We ran rev-vdW-DF2//r2SCAN+rVV10 on tetrakis(dimethylamido)hafnium adsorbed on a full inhibitor layer of trimethoxy(propyl)silane (bound by Si(nPr)(OMe)3 + H* → SiC5H13O2* + CH4O; 2.8 per nm²) on a-SiO2 with an OH site density of 4.1 sites/nm² (1.45 nm² cell) (remark: not checked against measurements; one patch of a glass that a learned potential made; the slab has a lower form) and found that its molecular adsorption energy (negative if bound) is -0.63 eV. When MoO2Cl2 adsorbed on a full inhibitor layer of butylamine (bound by BuNH2 → C4H11N*; 1.7 per nm²), less one molecule per cell, on a-Si3N4 with 4.3 NH2/nm² and 4.3 NH/nm² (1.16 nm² cell) is calculated with HSE06-D3(BJ)//r2SCAN+rVV10 (remark: not checked against measurements; one patch of a glass that a learned potential made; the slab has a lower form), the molecular adsorption energy (negative if bound) is -1.87 eV. When tricarbonyl(2,3-dimethylbutadiene)ruthenium adsorbed on a full inhibitor layer of ethanol (bound by EtOH → C2H5O* + ½ H2; 6.7 per nm²) on clean (100)-oriented TiN surface (1.78 nm² cell) is calculated with rev-vdW-DF2//r2SCAN+rVV10 (remark: not checked against measurements), the molecular adsorption energy (negative if bound) is -0.38 eV. We ran optB88-vdW//r2SCAN+rVV10 on MoCl5 adsorbed on a full inhibitor layer of diethyl disulfide (bound by Et2S2 → 2 C2H5S*; 2.7 per nm²), less one molecule per cell, on W(110) (clean surface) (1.48 nm² cell) (remark: not checked against measurements; the inhibitors move aside, over an unknown barrier) and found that its molecular adsorption energy (negative if bound) is -6.15 eV. When bis(ethylcyclopentadienyl)ruthenium adsorbed on a full inhibitor layer of (dimethylamino)trimethylsilane (bound by SiMe3(NMe2) + H* → SiC3H9* + C2H7N; 2.5 per nm²) on a-HfO2 with an OH site density of 6.7 sites/nm² (1.19 nm² cell) is calculated with ωB97M-V//r2SCAN+rVV10 (remark: not checked against measurements; one patch of a glass that a learned potential made), the molecular adsorption energy (negative if bound) is -1.04 eV. We ran optB88-vdW//r2SCAN+rVV10 on Hf(NO3)4 adsorbed on a-Ta2O5 with an OH site density of 4.7 sites/nm² (1.27 nm² cell) (remark: not checked against measurements; one patch of a glass that a learned potential made; the slab has a lower form) and found that its molecular adsorption energy (negative if bound) is -2.43 eV. We ran rev-vdW-DF2//r2SCAN+rVV10 on HfI4 adsorbed on bare cubic TaN(100), distorted (1.54 nm² cell) (remark: not checked against measurements; a structure isn't fully relaxed; its electronic state is in doubt; the ideal slab's distortion is peculiar to this cell) and found that its molecular adsorption energy (negative if bound) is -4.04 eV. When aniline adsorbed on Ru(0001) with 1 ML of H in fcc hollow sites (1.01 nm² cell) is calculated with RPBE//r2SCAN+rVV10 (remark: not checked against measurements), the molecular adsorption energy (negative if bound) is 0.38 eV.